Simulation summary

With LDA, we obtain for the (001) facet of C54 TiSi$_{2}$ [Fddd] (8.4 Å film) a density of states within about 0.2 eV of the Fermi level of 0.719 states/eV per atom.